{"compound": "non-crystalline InGaZnO4", "system": "O atom (bonded to 1 In and 2 Ga; 2.98 Å from the defect) at an O vacancy (charge +2; the missing O was bonded to 1 In, 1 Ga and 2 Zn; nearest metals Zn at 2.2 Å, Zn at 2.4 Å, In at 2.4 Å, Ga at 3.0 Å and In at 3.6 Å)", "method": "r²SCAN", "remark": "such values missed their lab check; a learned potential made the glass; includes a lasting rearrangement of the glass", "¹⁷O quadrupole coupling C_Q (eQV_zz/h) [MHz]": 4.79, "EFG asymmetry parameter η": 0.09}
{"compound": "Sn(NMe2)4 adsorbed on α-cristobalite SiO2(101) with 4.9 Si-CH3 per nm²", "system": "coverage 0.61 per nm², reacted: split into SnC7H21N3 (with CH3 from the surface, unbound) and C2H6N (on Si), 1 Sn-N bond opened", "method": "ωB97M-V//r²SCAN+rVV10", "remark": "not checked against measurements; other products may be lower", "energy change on reactive adsorption of the gas-phase molecule (negative if exothermic) [eV]": -1.46}